Compound	Space group	Case	Method	Remark	Result
bare copper(111)	-	(dimethylamino)dimethyl(octyl)silane adsorbed, 1.48 nm² cell	r2SCAN+rVV10	crowded by its periodic images	Δμ<sub>z</sub> of the cell on adsorption, with z along the outward normal and positive meaning positive end outward 0.91 e Å; ΔΦ -1.11 eV; zero-point vibrational energy correction to E<sub>ads</sub> -0.05 eV; ΔS<sub>ads</sub>^harm at 250 °C, 1 bar -243 J/(mol K)
pristine anatase TiO<sub>2</sub>(101)	-	etch step *TiCl3 + HCl(g) → *TiCl3-Cl + H (on 1 O) (HCl splitting its H-Cl bond; once the site has reacted with 3 HCl), 1.16 nm² cell	ωB97M-V//r2SCAN+rVV10	not checked against measurements; other bonds change too	energy change for the same dissociation on going from isolated reactants to the most stable product identified (whose bonding need not match the equation) -0.93 eV
adsorbed SiH on Si–Ti-terminated C54-TiSi<sub>2</sub>(131) (lattice constants ordered a < b < c)	-	-	rev-vdW-DF2	this method missed its lab check	formation energy (reference species: SiH<sub>4</sub>(g), H<sub>2</sub>(g)) -1.02 eV
SiClF<sub>3</sub> on the Si-terminated PtSi(011) surface (axes b < a < c)	-	-	detailed balance with unit sticking on optB88-vdW//rev-vdW-DF2	the same calculation in rev-vdW-DF2 missed its lab check on binding energies	log10 of the rate constant for desorption in s⁻¹ at 200 °C 12.3; log10 of the rate constant for desorption in s⁻¹ at 300 °C 12.8; log10 of the rate constant for desorption in s⁻¹ at 400 °C 13.1
AlN(0001), with NH2 on three in four of the top Al atoms and NH3 on the rest	-	reaction N-H* + HfI4 → N-HfI3* + HI, 1.00 nm² cell	rev-vdW-DF2//r2SCAN+rVV10	not checked against measurements; the adsorbed by-product has given its proton to another atom; the polar slab has an unscreened field	ΔE<sub>r</sub> for forming the adsorbed products from the non-interacting reactants -1.21 eV; desorption energy E<sub>des</sub> of the gas-phase product 0.40 eV
Be-doped rock-salt MgO (1 Be replacing Mg in 16 formula units)	-	(111) film clamped to the lattice of TiN, space group Cm	DD-PBE0 on r2SCAN+rVV10 geometries	not checked against measurements	calculated band gap E<sub>g</sub> 7.6 eV
gas-phase dissociative ionization e⁻ + nPrCOOH → CH3CH2CH2CO⁺ + OH + 2 e⁻	-	parent molecule: butyric acid	r2SCAN-D4//ωB97X-D3(BJ)	-	reaction threshold energy from thermochemistry at 0 K 11.24 eV
the reaction Ir(hfac)(CO)2* + O* → Ir(CF3C(O)CC(CF3)O)(CO)2* + OH* on Ir(211)	-	hfac: hexafluoroacetylacetonate	harmonic transition-state theory on r2SCAN+rVV10//rev-vdW-DF2	the same calculation in rev-vdW-DF2 missed its lab check on barriers	log10 of the forward rate constant in s⁻¹ at 200 °C, per site at unit coverages -10.3; log10 of the forward rate constant in s⁻¹ at 300 °C, per site at unit coverages -6.2; log10 of the forward rate constant in s⁻¹ at 400 °C, per site at unit coverages -3.3; base-10 logarithm of the per-site reverse rate constant in s⁻¹ at 300 °C and unit coverages -5.0
interstitial H in amorphous In-Zn-O with an In/Zn atomic ratio of 1/3	-	charge +1, as a hydroxyl whose O is bonded to Zn at 2.05 Å, Zn at 2.09 Å, Zn at 2.13 Å, with the next O 2.22 Å from H	r2SCAN	a learned potential made the glass; this method's wavenumbers just missed their lab check	harmonic ν(O-H) 3687 1/cm; O–H bond distance 0.968 angstrom; Bader net charge on hydrogen 0.55 e
wurtzite gallium nitride	-	W interstitial (W<sub>i</sub>), net spin 1 μB at charge +3 and 2 μB at charge +2, in a metastable form at charge +2	HSE06	such values missed their lab check	Franck–Condon relaxation energy in charge state +3 after a vertical transition from charge state +2 0.73 eV; Huang–Rhys S of the final charge state +3 after a vertical transition at the geometry of charge state +2 33; effective phonon energy at charge +3, +3/+2 configuration coordinate 19 meV; Franck–Condon relaxation energy in charge state +2 after a vertical transition from charge state +3 0.57 eV; Huang–Rhys S of the final charge state +2 after a vertical transition at the geometry of charge state +3 27; effective phonon energy at charge +2, +3/+2 configuration coordinate 17 meV
amorphous oxide with a metal composition of In:Ga:Zn = 1:2:1	-	Zn atom (bonded to 5 O; to 4 O without the defect; 3.38 Å from the defect) at interstitial H (charge -1; as H on metal; nearest metals Ga at 1.7 Å, In at 2.1 Å, In at 2.4 Å, Zn at 2.8 Å and In at 3.0 Å)	LAK on r2SCAN geometries	such values missed their lab check; a learned potential made the glass; usually not the lowest form at this charge; includes a lasting rearrangement of the glass; the sign means little, as η is near 1	nuclear quadrupole coupling constant C_Q of ⁶⁷Zn 24.6 MHz
gas-phase ion-pair formation e⁻ + GaMe3(PH3) → GaMe3⁻ + PH3⁺ + e⁻	-	-	B2GP-PLYP-D3(BJ)//ωB97X-D3(BJ)	not checked against measurements	reaction threshold energy from thermochemistry at 0 K 10.21 eV
gaseous CoF2(NH2)	-	name: amidodifluorocobalt	CCSD(T)//ωB97X-D3(BJ)	not checked against measurements; a ground state's spin is unsure	adiabatic IP 10.18 eV
reaction Ni(iPr-dad)2(g) + 2 SiH2I2(g) → NiSi2(s) + 2 CH3C(CH2)NH2(g) + 2 CH2CNH(g) + 3 C2H4(g) + 4 HI(g)	-	iPr-dad: 1,4-diisopropyl-1,4-diazabutadiene	rev-vdW-DF2	this method missed its lab check, putting depositions too far uphill	electronic energy of reaction 7.64 eV; thermodynamic driving force as ΔG of reaction at 200 °C, each gas at 1 bar 0.65 eV; thermodynamic driving force as ΔG of reaction at 300 °C, each gas at 1 bar -0.66 eV; thermodynamic driving force as ΔG of reaction at 400 °C, each gas at 1 bar -1.96 eV
gas-phase reaction Si(OMe)3(OEt) → SiH(OMe)3 + MeCHO	-	-	transition-state theory on ωB97M-V//PBE0-D3(BJ)	not checked against measurements	lg(k∞/s⁻¹) at T = 200 °C -21.1; lg(k∞/s⁻¹) at T = 300 °C -15.1; lg(k∞/s⁻¹) at T = 400 °C -10.9
cubic yttrium oxide	-	Sn atom occupying an Y lattice site (SnY), in its lowest form at each charge	HSE06	not checked against measurements	(+1/-1) charge transition level above the VBM at -1.5% hydrostatic volume change 4.153 eV; (+1/-1) charge transition level above the VBM at +1.5% hydrostatic volume change 3.932 eV; (+1/-1) transition level above the valence band maximum under -2% biaxial (001) in-plane strain, for the lowest-energy orientation 4.150 eV; (+1/-1) transition level above the valence band maximum under +2% biaxial (001) in-plane strain, for the lowest-energy orientation 3.821 eV; ε(+1/-1) − E<sub>VBM</sub> for the lowest-energy orientation under [110] uniaxial stress at -1% strain 4.070 eV; ε(+1/-1) − E<sub>VBM</sub> for the lowest-energy orientation under [110] uniaxial stress at +1% strain 4.006 eV
Si dangling bond (backed by three O) with added OH near the interface of SiO2 on Si0.75Ge0.25(110) strained to Si	-	4.3 Å into the amorphous SiO2 from interface 2	HSE06	one site in one model; the site was built around H, so may be tight; a lower structure may be missing; not checked against measurements	passivation reaction energy (negative if exothermic) exchanging atoms with O2 molecules and H2 molecules (Fermi level at mid-gap of Si0.75Ge0.25) -5.43 eV; passivation reaction energy (negative if exothermic) from H2O, releasing 1/2 H2 (Fermi level at mid-gap of Si0.75Ge0.25) -2.81 eV
gas-phase reaction AlMe2(NHEt) → AlHMe2 + HN=CHMe	-	-	ωB97M(2)//PBE0-D3(BJ)	not checked against measurements	molar enthalpy of reaction, Δ_rH_m, at 298 K 184.5 kJ/mol
ZrSiO4	I41/amd	vacancy of Si, charge -1, spin 1/2, about C1 symmetry	PBEsol on HSE06 geometries	the state is in doubt	sum of O atomic spin populations 0.99 electrons; sum of Si atomic spin populations 0.00 electrons; sum of Zr atomic spin populations 0.01 electrons
isolated neutral Te–Au atom pair	-	lowest electronic state found, relative to the separate atoms	scalar-relativistic PBE0	not checked against measurements	interaction potential at an internuclear distance of 1.5 Å 35.43 eV; interaction potential at an internuclear distance of 1.6 Å 21.75 eV; interaction potential at an internuclear distance of 1.8 Å 6.977 eV; interaction potential at an internuclear distance of 2 Å 0.769 eV; interaction potential at an internuclear distance of 2.2 Å -1.631 eV; interaction potential at an internuclear distance of 2.4 Å -2.332 eV
SiH* → H* + Si* on Ru(10-11)	-	-	harmonic transition-state theory on rev-vdW-DF2	this method missed its lab check on barriers; the saddle is mainly another motion than the bond's breaking	log10 of the forward rate constant in s⁻¹ at 200 °C 8.1; log10 of the forward rate constant in s⁻¹ at 300 °C 9.0; log10 of the forward rate constant in s⁻¹ at 400 °C 9.6; base-10 logarithm of the per-site reverse rate constant in s⁻¹ at 300 °C and unit coverages 5.8
amorphous oxide with a metal composition of In:Ga:Zn = 3:1:2	-	O atom (bonded to 3 In and 1 Zn at 1.94 to 2.26 Å), defect-free, quenched sample 7	HSE06 on r2SCAN geometries	such values missed their lab check; a learned potential made the glass	¹⁷O C_Q -2.43 MHz
Si–O bond-breaking step in the wet etching of SiO<sub>2</sub> (modeled by the Si(OSiH<sub>3</sub>)F<sub>2</sub>-OSiH<sub>3</sub> cluster) by aqueous HO<sub>2</sub>⁻ with retention of the etchant's O–O bond	-	3 further explicit waters, etchant at 1 mol/L, associative path	PBE0-D3(BJ)/SMD//B3LYP-D4	this method missed its lab check	G(reactant complex) − G(separated reactants) at 25 °C 29.2 kJ/mol; G<sub>rel</sub> of the 1st intermediate (adduct, T = 25 °C, referenced to separated reactants) -24.3 kJ/mol; G<sub>rel</sub>(TS2) at 25 °C (Si–O bond making, isolated reactants = 0) 4.3 kJ/mol; second-intermediate free energy referenced to the free reactants (adduct, 25 °C) 2.5 kJ/mol; ΔG(TS3, 3 H transfers) vs. separated reactants at 25 °C 30.6 kJ/mol; Gibbs free energy of the third intermediate (adduct) relative to the separated reactants at 25 °C 18.7 kJ/mol
isolated neutral Zn–Hg atom pair	-	lowest electronic state found, classical scattering by the repulsive part of the potential, by centre-of-mass energy	scalar-relativistic LDA	not checked against measurements	transport cross section at 100 eV 4.75 Å²; transport cross section at 300 eV 3.05 Å²; transport cross section at 1000 eV 1.71 Å²; transport cross section at 3000 eV 0.955 Å²